the gas-phase dissociative electron attachment e⁻ + SiF4(py) → SiF3(py) + F⁻ (py: pyridine) was studied in ωB97M-V//ωB97X-D3(BJ) (remark: not checked against measurements), where its thermochemical reaction threshold ΔE(0 K) equals 2.33 eV.
the gas-phase dissociative ionization e⁻ + In(OMe)2 → In(OMe) + OCH3⁺ (rearranged) + 2 e⁻ was studied in r2SCAN-D4//ωB97X-D3(BJ) (remark: not checked against measurements), where its thermochemical reaction threshold ΔE(0 K) equals 8.63 eV.
the gas-phase dissociative electron attachment e⁻ + GeMe3(StBu) → GeMe3⁻ + StBu was studied in ωB97M-V//ωB97X-D3(BJ) (remark: not checked against measurements), where its thermochemical reaction threshold ΔE(0 K) equals 2.18 eV.
Within r2SCAN-D4//ωB97X-D3(BJ), the gas-phase dissociative ionization e⁻ + Hf(vinyl)(OMe)3 → Hf(vinyl)(OMe)2 + OCH3⁺ (rearranged) + 2 e⁻ (remark: not checked against measurements) is found to have a thermochemical reaction threshold ΔE(0 K) of 12.46 eV.
Within PBE0-D3(BJ)//ωB97X-D3(BJ), the gas-phase dissociative ionization e⁻ + EtOH → CH2OH⁺ + CH3 + 2 e⁻ (parent molecule: ethanol) is found to have a thermochemical reaction threshold ΔE(0 K) of 11.22 eV.
Within B2GP-PLYP-D3(BJ)//ωB97X-D3(BJ), the gas-phase dissociative ionization e⁻ + BH2(SiMe3) → BH2⁺ + SiMe3 + 2 e⁻ (remark: not checked against measurements) is found to have a thermochemical reaction threshold ΔE(0 K) of 11.83 eV.
the gas-phase ion-pair formation e⁻ + CoF(OH) → CoF⁺ + OH⁻ + e⁻ was studied in r2SCAN-D4//ωB97X-D3(BJ) (remark: not checked against measurements), where its thermochemical reaction threshold ΔE(0 K) equals 11.49 eV.
the gas-phase ion-pair formation e⁻ + Ti(vinyl)Cl3 → Ti(vinyl)Cl2⁺ + Cl⁻ + e⁻ was studied in B2GP-PLYP-D3(BJ)//ωB97X-D3(BJ) (remark: not checked against measurements), where its thermochemical reaction threshold ΔE(0 K) equals 8.36 eV.